| Compound | System | Functional | Remark | Result |
|---|---|---|---|---|
| (001)-oriented polar orthorhombic ZrO₂ (space group Pca2_1) between short-circuited hafnium-terminated HfN(111) electrodes | abrupt-interface monodomain model, film of 8 cation planes numbered in the direction P points, HfN (rock salt) epitaxially strained to the film, P vs. cubic fluorite | r2SCAN+rVV10 | not checked against measurements | cation–anion polar displacement along the film normal in cation plane 2 0.20 Å; cation–anion polar displacement along the film normal in cation plane 3 0.23 Å; cation–anion polar displacement along the film normal in cation plane 4 0.24 Å; cation–anion polar displacement along the film normal in cation plane 5 0.24 Å; cation–anion polar displacement along the film normal in cation plane 6 0.23 Å; cation–anion polar displacement along the film normal in cation plane 7 0.21 Å |
| (001)-oriented polar orthorhombic Hf₀.₅Zr₀.₅O₂ (space group Pca2_1) between short-circuited (110)-oriented molybdenum electrodes | 8 cation planes thick, ordered alloy, bcc Mo strained to fit the film, abrupt single-domain model, polarization counted from cubic fluorite, with 1 O removed for each outermost cation at its top interface, polarized toward the top interface, planes counted from the interface that the polarization points away from | r2SCAN+rVV10 | not checked against measurements | cation–anion polar displacement along the film normal in cation plane 2 0.22 Å; cation–anion polar displacement along the film normal in cation plane 3 0.24 Å; cation–anion polar displacement along the film normal in cation plane 4 0.24 Å; cation–anion polar displacement along the film normal in cation plane 5 0.24 Å; cation–anion polar displacement along the film normal in cation plane 6 0.23 Å; cation–anion polar displacement along the film normal in cation plane 7 0.22 Å |
| (001)-oriented polar orthorhombic ZrO₂ (space group Pca2_1) between short-circuited nitrogen-terminated WN(0001) electrodes | monodomain film of 8 cation layers, abrupt interfaces, WN in the NiAs structure strained to match it, cubic fluorite as the nonpolar reference, layer 1 at the tail of the polarization vector | r2SCAN+rVV10 | not checked against measurements; the electrode is strained by up to 6.8%; an electrode reconstructed | cation–anion polar displacement along the film normal in cation plane 2 0.40 Å; cation–anion polar displacement along the film normal in cation plane 3 0.40 Å; cation–anion polar displacement along the film normal in cation plane 4 0.40 Å; cation–anion polar displacement along the film normal in cation plane 5 0.40 Å; cation–anion polar displacement along the film normal in cation plane 6 0.42 Å; cation–anion polar displacement along the film normal in cation plane 7 0.42 Å |
| a shorted capacitor of polar (Pca21) Hf0.5Zr0.5O2 (001) between Ti-ended TiN(111) electrodes | 8 cation planes thick, ordered alloy, rock-salt TiN strained to fit the film, abrupt single-domain model, polarization counted from cubic fluorite, with 1 O added for each outermost cation at its top interface, polarized toward the top interface, planes counted from the interface that the polarization points away from | r2SCAN+rVV10 | not checked against measurements | cation–anion polar displacement along the film normal in cation plane 2 0.25 Å; cation–anion polar displacement along the film normal in cation plane 3 0.26 Å; cation–anion polar displacement along the film normal in cation plane 4 0.26 Å; cation–anion polar displacement along the film normal in cation plane 5 0.27 Å; cation–anion polar displacement along the film normal in cation plane 6 0.26 Å; cation–anion polar displacement along the film normal in cation plane 7 0.26 Å |
| (001)-oriented polar orthorhombic ZrO₂ (space group Pca2_1) between short-circuited (111)-oriented rhodium electrodes | 8 cation planes thick, fcc Rh strained to fit the film, abrupt single-domain model, polarization counted from cubic fluorite, planes counted from the interface that the polarization points away from | r2SCAN+rVV10 | not checked against measurements | cation–anion polar displacement along the film normal in cation plane 2 0.32 Å; cation–anion polar displacement along the film normal in cation plane 3 0.32 Å; cation–anion polar displacement along the film normal in cation plane 4 0.32 Å; cation–anion polar displacement along the film normal in cation plane 5 0.33 Å; cation–anion polar displacement along the film normal in cation plane 6 0.34 Å; cation–anion polar displacement along the film normal in cation plane 7 0.36 Å |
| a shorted capacitor of polar (Pca21) Hf0.5Zr0.5O2 (001) between Al(110) electrodes | 8 cation planes thick, ordered alloy, fcc Al strained to fit the film, abrupt single-domain model, polarization counted from cubic fluorite, planes counted from the interface that the polarization points away from | r2SCAN+rVV10 | not checked against measurements; the electrode is strained by up to 6.9%; an electrode reconstructed | cation–anion polar displacement along the film normal in cation plane 2 0.29 Å; cation–anion polar displacement along the film normal in cation plane 3 0.30 Å; cation–anion polar displacement along the film normal in cation plane 4 0.30 Å; cation–anion polar displacement along the film normal in cation plane 5 0.31 Å; cation–anion polar displacement along the film normal in cation plane 6 0.31 Å; cation–anion polar displacement along the film normal in cation plane 7 0.31 Å |
| a shorted capacitor of polar (Pca21) Hf0.5Zr0.5O2 (001) between Zr-ended ZrB2(0001) electrodes | 8 cation planes thick, ordered alloy, AlB2-type ZrB2 strained to fit the film, abrupt single-domain model, polarization counted from cubic fluorite, planes counted from the interface that the polarization points away from | r2SCAN+rVV10 | not checked against measurements; the film became distorted at an interface | cation–anion polar displacement along the film normal in cation plane 2 0.24 Å; cation–anion polar displacement along the film normal in cation plane 3 0.26 Å; cation–anion polar displacement along the film normal in cation plane 4 0.26 Å; cation–anion polar displacement along the film normal in cation plane 5 0.26 Å; cation–anion polar displacement along the film normal in cation plane 6 0.26 Å; cation–anion polar displacement along the film normal in cation plane 7 0.17 Å |
| (001)-oriented polar orthorhombic Hf₀.₅Zr₀.₅O₂ film (space group Pca2_1) between two short-circuited IrAl(110) electrodes | 8 cation planes thick, ordered alloy, CsCl-type IrAl strained to fit the film, abrupt single-domain model, polarization counted from cubic fluorite, planes counted from the interface that the polarization points away from | r2SCAN+rVV10 | not checked against measurements | cation–anion polar displacement along the film normal in cation plane 2 0.28 Å; cation–anion polar displacement along the film normal in cation plane 3 0.30 Å; cation–anion polar displacement along the film normal in cation plane 4 0.30 Å; cation–anion polar displacement along the film normal in cation plane 5 0.30 Å; cation–anion polar displacement along the film normal in cation plane 6 0.31 Å; cation–anion polar displacement along the film normal in cation plane 7 0.32 Å |
| (001)-oriented polar orthorhombic HfO₂ (space group Pca2_1) between short-circuited (111)-oriented aluminum electrodes | 8 cation planes thick, fcc Al strained to fit the film, abrupt single-domain model, polarization counted from cubic fluorite, planes counted from the interface that the polarization points away from | r2SCAN+rVV10 | not checked against measurements; the electrode is strained by up to 7.3% | cation–anion polar displacement along the film normal in cation plane 2 0.29 Å; cation–anion polar displacement along the film normal in cation plane 3 0.30 Å; cation–anion polar displacement along the film normal in cation plane 4 0.30 Å; cation–anion polar displacement along the film normal in cation plane 5 0.30 Å; cation–anion polar displacement along the film normal in cation plane 6 0.30 Å; cation–anion polar displacement along the film normal in cation plane 7 0.31 Å |
| a shorted capacitor of polar (Pca21) Hf0.5Zr0.5O2 (001) on Ti-ended TiN(111) and under W(110) | 8 cation planes thick, ordered alloy, rock-salt TiN and bcc W strained to fit the film, abrupt single-domain model, polarization counted from cubic fluorite, polarized toward the top interface, planes counted from the interface that the polarization points away from | r2SCAN+rVV10 | not checked against measurements | cation–anion polar displacement along the film normal in cation plane 2 0.31 Å; cation–anion polar displacement along the film normal in cation plane 3 0.32 Å; cation–anion polar displacement along the film normal in cation plane 4 0.33 Å; cation–anion polar displacement along the film normal in cation plane 5 0.33 Å; cation–anion polar displacement along the film normal in cation plane 6 0.34 Å; cation–anion polar displacement along the film normal in cation plane 7 0.34 Å |
| a shorted capacitor of polar (Pca21) Hf0.5Zr0.5O2 (001) between Ir(110) electrodes | 8 cation planes thick, ordered alloy, fcc Ir strained to fit the film, abrupt single-domain model, polarization counted from cubic fluorite, polarized from bottom to top, with one O vacancy in the outermost layer at the top interface, one per 79 Å², neutral cell, planes counted from the interface that the polarization points away from | r2SCAN+rVV10 | not checked against measurements | cation–anion polar displacement along the film normal in cation plane 2 0.30 Å; cation–anion polar displacement along the film normal in cation plane 3 0.31 Å; cation–anion polar displacement along the film normal in cation plane 4 0.31 Å; cation–anion polar displacement along the film normal in cation plane 5 0.31 Å; cation–anion polar displacement along the film normal in cation plane 6 0.32 Å; cation–anion polar displacement along the film normal in cation plane 7 0.32 Å |
| a shorted capacitor of polar (Pca21) HfO2 (001) between W(110) electrodes | 4 cation planes thick, bcc W strained to fit the film, abrupt single-domain model, polarization counted from cubic fluorite, planes counted from the interface that the polarization points away from | r2SCAN+rVV10 | not checked against measurements | cation–anion polar displacement along the film normal in cation plane 2 0.31 Å; cation–anion polar displacement along the film normal in cation plane 3 0.32 Å |